Calculated properties

- Ca4MnO5 (space group I4/m, #87): r2SCAN+U, from the elastic constants polycrystalline longitudinal sound velocity 7.83 km/s, S-wave velocity VS of the polycrystalline aggregate 4.60 km/s, elastic Debye temperature 642 K